Simulation summary

Within r²SCAN, from the optical spectrum, Au5Cd in C2/m, monoclinic is found to have a plasma energy of the free electrons of 8.40 eV.
AuIr2S4 in P2/m, monoclinic was studied in r²SCAN, from the optical spectrum, where its plasma energy of the free electrons equals 2.05 eV.
Within PBEsol, from the optical spectrum, LiAlGe in P4/nmm, tetragonal (wavelength: 250, thickness: 10) is found to have a plasma energy of the free electrons of 2.43 eV.
Hf3CTe in Cmcm, orthorhombic was studied in r²SCAN, from the optical spectrum, where its plasma energy of the free electrons equals 2.63 eV.
Li3Pd4Pb in P4/mmm, tetragonal (wavelength: 633, thickness: 10) was studied in r²SCAN, from the optical spectrum, where its plasma energy of the free electrons equals 5.81 eV.
NiAs-type PdSb was studied in r²SCAN, from the optical spectrum, where its plasma energy of the free electrons equals 6.85 eV.
Within r²SCAN, from the optical spectrum, YPtP in P-6m2 is found to have a plasma energy of the free electrons of 4.23 eV.
NaTa2Nb2O6 in P4/mmm, tetragonal was studied in r²SCAN+rVV10, from the optical spectrum, where its plasma energy of the free electrons equals 3.45 eV.
Sc2HfSe3S in Amm2, orthorhombic was studied in r²SCAN+rVV10, from the optical spectrum, where its plasma energy of the free electrons equals 3.78 eV.
Within r²SCAN+rVV10, from the optical spectrum, NaY4Se5 in R-3m is found to have a plasma energy of the free electrons of 3.95 eV.
Hf4ON4 in I4/m, tetragonal (wavelength: 633, thickness: 10) was studied in r²SCAN, from the optical spectrum, where its plasma energy of the free electrons equals 4.99 eV.
Within r²SCAN, from the optical spectrum, Dy5S6 in C2/m, monoclinic is found to have a plasma energy of the free electrons of 4.53 eV.
SnNbSe2 in P-6m2, hexagonal was studied in r²SCAN, from the optical spectrum, where its plasma energy of the free electrons equals 3.92 eV.
Within r²SCAN+rVV10, from the optical spectrum, NiAs-type ZrTe in P63/mmc is found to have a plasma energy of the free electrons of 2.81 eV.
CaCu2Al2 in I4/mmm, tetragonal (wavelength: 555, thickness: 10) was studied in PBEsol, from the optical spectrum, where its plasma energy of the free electrons equals 6.59 eV.
Mg2Sb in F-43m, cubic was studied in r²SCAN, from the optical spectrum, where its plasma energy of the free electrons equals 5.98 eV.
Within r²SCAN, from the optical spectrum, RhSb2 in Pa-3 is found to have a plasma energy of the free electrons of 3.32 eV.
Within r²SCAN, from the optical spectrum, Sr3In2 in I4/mmm, tetragonal is found to have a plasma energy of the free electrons of 4.13 eV.
Sc3MgZr4Pt8 in Pm-3m, cubic (wavelength: 633, thickness: 10) was studied in PBEsol, from the optical spectrum, where its plasma energy of the free electrons equals 5.59 eV.
Within r²SCAN, from the optical spectrum, WI2F6 in Fmmm is found to have a plasma energy of the free electrons of 4.62 eV.
YNiAl2 in Cmcm, orthorhombic was studied in r²SCAN, from the optical spectrum, where its plasma energy of the free electrons equals 3.93 eV.
Within r²SCAN, from the optical spectrum, La3Bi3Te2 in I4/mmm (wavelength: 633, thickness: 10) is found to have a plasma energy of the free electrons of 4.25 eV.
Within r²SCAN, from the optical spectrum, YScCo4Si4 in P4/mmm, tetragonal is found to have a plasma energy of the free electrons of 3.83 eV.
Within r²SCAN+rVV10, from the optical spectrum, NaIn2S3 in P-3m1, trigonal is found to have a plasma energy of the free electrons of 3.67 eV.
BaAl2Si2 in Cmcm was studied in r²SCAN, from the optical spectrum, where its plasma energy of the free electrons equals 2.24 eV.
Zr2P3S in P4mm, tetragonal (wavelength: 633, thickness: 10) was studied in r²SCAN+rVV10, from the optical spectrum, where its plasma energy of the free electrons equals 4.91 eV.
Y2TiAl3 in R-3m (wavelength: 555, thickness: 10) was studied in PBEsol, from the optical spectrum, where its plasma energy of the free electrons equals 2.52 eV.
Zr3Cu4Si2 in P-62m, hexagonal was studied in r²SCAN, from the optical spectrum, where its plasma energy of the free electrons equals 2.12 eV.
CaIn2Sn in I4/mmm, tetragonal was studied in r²SCAN, from the optical spectrum, where its plasma energy of the free electrons equals 6.90 eV.
CaPdAs in I4_1md, tetragonal (wavelength: 633, thickness: 10) was studied in PBEsol, from the optical spectrum, where its plasma energy of the free electrons equals 3.79 eV.
SnTaSe2 in P-6m2 was studied in r²SCAN+rVV10, from the optical spectrum, where its plasma energy of the free electrons equals 4.10 eV.
Within r²SCAN+rVV10, from the optical spectrum, CaNiSi in Pnma, orthorhombic is found to have a plasma energy of the free electrons of 3.66 eV.